crystal, space group, case, functional, remark, ΔEf [eV]
tetragonal LaRuGe3, "I4mm, No. 107", "neutral vacancy on the lanthanum sublattice, 25-atom cell, μi = μi(pure element)", DFT (r2SCAN), -, 5.1
rhombohedral Sc4Pd2AgIn, "R-3m, No. 166", "neutral scandium-on-indium antisite defect, 32-atom cell, μi = μi(pure element)", DFT-PBEsol, -, 1.7
tetragonal ordered Si0.5Ge0.1Sn0.4, "I-4m2, No. 119", "neutral silicon-on-tin antisite defect (site 1 of 2), 30-atom cell, μi = μi(pure element)", hybrid DFT (HSE06), doubtful: it includes the strain energy of another functional's geometry, -0.1
CoAgCu5, I4mm, "neutral Cu vacancy (site 1 of 5), 35-atom cell, from the pure elements", DFT-PBEsol, -, 1.5